First-principles data

| formula | system | method | remark | result |
|---|---|---|---|---|
| the reaction CNH* → NH* + C* on Si-terminated C49-TiSi2(021) (axes a < c < b) | - | rev-vdW-DF2 | not checked against measurements | ΔE_rxn (species adsorbed separately) -1.28 eV |
| Ru (0001), bare | reaction AlMe2(OiPr) → AlMe(OiPr)* + Me* (AlMe2(OiPr) = isopropoxodimethylaluminium) at a full inhibitor layer of bis(dimethylamino)dimethylsilane (bound by SiMe2(NMe2)2 → SiC6H17N2* + ½ H2; 1.9 per nm²), less one molecule per cell,, 1.57 nm² cell | r²SCAN+rVV10 | not checked against measurements | ΔE_rxn (separated reactants → adsorbed products) -2.39 eV |
| NH2* dissociation to NH* and H* on Mo/Si-terminated t-MoSi2(110) | - | optB88-vdW//rev-vdW-DF2 | not checked against measurements | ΔE_rxn (species adsorbed separately) -0.25 eV |
| F-terminated α-cristobalite SiO2(101) (4.9 F nm⁻²) | etch step (*O)SiF3 + HF(g) + HF(g) → *OH + HF(g) + SiF4(g) (HF breaking the last Si-O back bond, with a second HF as the proton's relay; once the site has reacted with 2 HF), 1.63 nm² cell | HSE06-D3(BJ)//r²SCAN+rVV10 with a ωB97M-V cluster correction | not checked against measurements | E(separated products) − E(separated reactants) -0.04 eV; energy change on forming the adsorbed products from the separated reactants -0.68 eV; total desorption energy of the two gaseous products 0.64 eV |
| Mo (110), bare | reaction Mo(NtBu)2(NMe2)2 → Mo(NtBu)(NMe2)2* + NtBu* (Mo(NtBu)2(NMe2)2 = bis(tert-butylimido)bis(dimethylamido)molybdenum) at a full inhibitor layer of 3-hexyne (bound by hexyne → C6H9* + ½ H2; 3.3 per nm²), less one molecule per cell,, 1.54 nm² cell | rev-vdW-DF2//r²SCAN+rVV10 | not checked against measurements; the inhibitors move aside, over an unknown barrier | ΔE_rxn (separated reactants → adsorbed products) 0.97 eV |
| TiH(NH2)* dissociation into TiH* and NH2* on the N/Ti-terminated TiN(100) surface | - | optB88-vdW//rev-vdW-DF2 | this method puts whole depositions too far uphill | ΔE_rxn (species adsorbed separately) 1.85 eV |
| aminated monoclinic HfO2(001), with 3.8 bridging NH2 and 3.8 bridging OH per nm² | etch step *Hf + *OH + HF(g) + H2O(g) → *Hf-F + H2O(g) + H2O(g) (HF turning OH into H2O, with H2O as the proton's relay), 1.06 nm² cell | ωB97M-V//r²SCAN+rVV10 | not checked against measurements; other bonds change too; the surface is metastable, as it has a lower form | E_rxn, isolated reactants to isolated products -0.29 eV; energy of the adsorbed product state with respect to the separated reactants -1.92 eV; total desorption energy of both gaseous products 1.63 eV |
| reaction Al(iPr-amd)* → Al* + iPr-amd* on Al-terminated θ-CuAl2(001) | iPr-amd: N,N'-diisopropylacetamidinate | rev-vdW-DF2 | this method puts whole depositions too far uphill | ΔE_rxn (species adsorbed separately) -0.33 eV |
| otherwise clean Si(001)-2×1, with its top layer of Ge | reaction SiCl2* → SiCl* + Cl* (decomposition of an adsorbed fragment; the group's Cl moves to a surface Ge atom that is two bonds from its site) bridging the two atoms of one dimer (Ge and Ge), 2.36 nm² cell | RPBE//r²SCAN+rVV10 | not checked against measurements | energy change of the reaction 0.41 eV |
| reaction Rh(cod)(Cp)* → Rh(cod)* + (Cp)* on Rh(211) | cod: 1,5-cyclooctadiene | RPBE//rev-vdW-DF2 | this method puts whole depositions too far uphill | ΔE_rxn (species adsorbed separately) -2.35 eV |
| carbon-doped oxide (SiCOH) with two CH3 for every three Si (amorphous Si27C18O45H54 model) | reaction Si-O + H2S → Si-SH + H-O of one molecule with one Si-O bond, at one 1.63 Å bond picked for a low transition state, with the attacked Si bonded to 4 O, and the leaving O to 2 Si at an angle of 126° to the bond | PBE0-D3(BJ) on r²SCAN+rVV10 geometries | the same calculation in r2SCAN+rVV10 missed its lab check on reaction energies; the glass is a bond-switching model | Δ_rE relative to the infinitely separated molecule and glass, negative if exoergic 0.10 eV |
| the reaction Ta((CH3)3CN)* → Ta* + (CH3)3CN* on Si-terminated TaSi2(10-12) | - | r²SCAN+rVV10//rev-vdW-DF2 | this method puts whole depositions too far uphill | ΔE_rxn (species adsorbed separately) 0.88 eV |
| the reaction Al(CH3)I* → AlI* + CH3* on Al-terminated γ-TiAl(110) | - | optB88-vdW//rev-vdW-DF2 | this method puts whole depositions too far uphill | ΔE_rxn (species adsorbed separately) 0.33 eV |
| bond scission in Ta(HBr)(NH2)Br3* to give Ta(NH2)Br3* and HBr* on the N-terminated ε-TaN(10-11) slab | - | optB88-vdW//rev-vdW-DF2 | this method puts whole depositions too far uphill | ΔE_rxn (species adsorbed separately) -0.94 eV |
| H/Si(001)-(2×1), H-covered everywhere but the reaction site | reaction SiH2CH3* + H* → SiH2* + CH4(g) (elimination from an adsorbed fragment; the group's CH3 leaves with the other site's H) at neighbouring atoms of two dimers in one row (Si-SiH2CH3 and Si-H), 2.36 nm² cell | HSE06-D3(BJ)//r²SCAN+rVV10 | not checked against measurements | best-site reaction energy, products separated 1.02 eV |
| elementary step WCl6* + B* → WCl5* + BCl* on W(110) | - | RPBE//rev-vdW-DF2 | this method puts whole depositions too far uphill | ΔE_rxn (species adsorbed separately) -2.92 eV |
| amorphous Si3N4 with 4.3 NH2 and 4.3 NH per nm² | reaction [C2H2N3]* + MoO2Cl2 → Cl* + [C2H2N3]MoO2Cl at a full inhibitor layer of 1,2,4-triazole (bound by triazole + NH2* → C2H2N3* + NH3; 3.4 per nm²), 1.16 nm² cell | HSE06-D3(BJ)//r²SCAN+rVV10 | not checked against measurements; its edge-sharing tetrahedra may be unusually reactive; one patch of a glass that a learned potential made; the slab has a lower form | ΔE_rxn (separated reactants → adsorbed products) -0.74 eV; ΔE, separated reactants → separated products 0.38 eV |
| dissociation of adsorbed CCHCHO into adsorbed CCHCO and H on Co(0001) | - | optB88-vdW//rev-vdW-DF2 | not checked against measurements | ΔE_rxn (species adsorbed separately) 0.14 eV |
| CH3NC* → CH2NC* + H* on Co/Si-terminated CoSi(100) | - | optB88-vdW//rev-vdW-DF2 | not checked against measurements | ΔE_rxn (species adsorbed separately) 0.61 eV |
| hydroxylated monoclinic ZrO2(-111), with 4.5 bridging OH per nm² | reaction O-H* + MoCl5 → O-MoCl4* + HCl at a full inhibitor layer of trimethoxy(propyl)silane (bound by Si(nPr)(OMe)3 + H* → SiC5H13O2* + CH4O; 2.3 per nm²), 1.33 nm² cell | r²SCAN+rVV10 | not checked against measurements; a product has no bond to the surface, and might desorb; a surface atom is drawn up, over an unknown barrier; other bonds change too | ΔE_rxn (separated reactants → adsorbed products) -0.67 eV; ΔE, separated reactants → separated products -0.03 eV |
| splitting of surface-bound HF into adsorbed fluorine and hydrogen atoms on Ni/Si-terminated NiSi(111) | - | rev-vdW-DF2 | not checked against measurements | ΔE_rxn (species adsorbed separately) -2.13 eV |
| a-WO3 with 4.1 OH/nm² (W native oxide model) | reaction [C4H9S]* + MoO2Cl2 → Cl* + [C4H9S]MoO2Cl at a full inhibitor layer of butanethiol (bound by BuSH + OH* → C4H9S* + H2O; 4.1 per nm²), less one molecule per cell,, 1.46 nm² cell | ωB97M-V//r²SCAN+rVV10 | not checked against measurements; one patch of a glass that a learned potential made; other bonds change too; the separated products may be too high | ΔE, separated reactants → separated products 0.21 eV |
| O-Ru(PhEt)(Et-chd·H)* on a-Al2O3 (7.2 OH per nm²), formed by reaction of Ru(PhEt)(Et-chd) with O-H* | reaction Ru(PhEt)(Et-chd·H)* + H2 → RuH(PhEt)(Et-chd·H)* + H* (with that H on an atom that held the fragment), 1.11 nm² cell | optB88-vdW//r²SCAN+rVV10 | not checked against measurements; a product has no bond to the surface, and might desorb; one patch of a glass that a learned potential made; other bonds change too; the reference surface relaxed to a lower form; the slab has a lower form; the surface rearranged as it relaxed | ΔE_rxn (separated reactants → adsorbed products) -1.03 eV |
| Cu2O(100) with 5.6 bridging OH per nm² (a model of copper's native oxide) | reaction OH* + BuSH → SBu* + H2O (BuSH = butanethiol), 1.43 nm² cell | optB88-vdW//r²SCAN+rVV10 | not checked against measurements | ΔE, separated reactants → separated products -1.21 eV |
| α-AlF3(01-12) with one added AlF3 unit | ligand transfer F* + SiCl4 → Cl* + SiFCl3, which hands Cl to the added Al atom (originally bonded to 5 F; already with 2 Cl in place of as many F), 1.92 nm² cell | HSE06-D3(BJ)//r²SCAN+rVV10 | not checked against measurements; other bonds change too; the product has a lower form | E_rxn, isolated reactants to isolated products 0.55 eV; desorption energy of the product molecule 1.24 eV |
| the reaction CH2CN(CH2)CH2* → CH2CNCH2* + CH2* on Si-terminated NiSi2(111) | - | r²SCAN+rVV10//rev-vdW-DF2 | not checked against measurements | ΔE_rxn (species adsorbed separately) 0.60 eV |
| Ti(CH3)I3* dissociation to TiI3* + CH3* on Al3Ti(110)-Al | - | optB88-vdW//rev-vdW-DF2 | this method puts whole depositions too far uphill | ΔE_rxn (species adsorbed separately) 0.08 eV |
| the reaction CCHC* → CHC* + C* on Ir(211) | - | r²SCAN+rVV10//rev-vdW-DF2 | not checked against measurements | ΔE_rxn (species adsorbed separately) -0.55 eV |
| Re(0001) with 1.0 F/nm² on the terrace | etch step *ReF2 + *F → ReF3(g) (the Re is an adatom, and takes F from the terrace), 1.05 nm² cell | r²SCAN+rVV10 | not checked against measurements | ΔE to the adsorbed final state, prior to desorption 0.04 eV |
| AlN(0001) with 75% of the surface Al atoms bearing NH2 and 25% bearing NH3 | reaction N-H* + Hf(NMe2)4 → N-Hf(NMe2)3* + HNMe2 (Hf(NMe2)4 = tetrakis(dimethylamido)hafnium), 1.00 nm² cell | ωB97M-V//r²SCAN+rVV10 | not checked against measurements; includes a surface proton's move; the polar slab has an unscreened field | ΔE, separated reactants → separated products -1.63 eV |